First-principles data

We ran HSE06 hybrid DFT on Rh6CrY (P4/mmm, tetragonal) and found that its C33 is 335.4 GPa, its C44 is 134.4 GPa, its Hill-averaged Poisson ratio is 0.268, its longitudinal sound velocity v_l (polycrystalline) is 5.934 km/s, its transverse wave speed c_T in a polycrystalline solid is 3.342 km/s and its Debye temperature Θ_D from the average sound velocity is 454.6 K.
We ran r2SCAN meta-GGA on Al6RuRh5 (Cmmm, orthorhombic) and found that its average volume per atom is 13.2 A^3/atom.